Calculations on Ta4NbAu intermetallic (space group Amm2) with optB88-vdW (remark: doubtful: it includes the strain energy of another functional's geometry) yield an energy of mixing from Nb5Au and Ta5Au in the Cmmm structure of -6.648 meV/atom.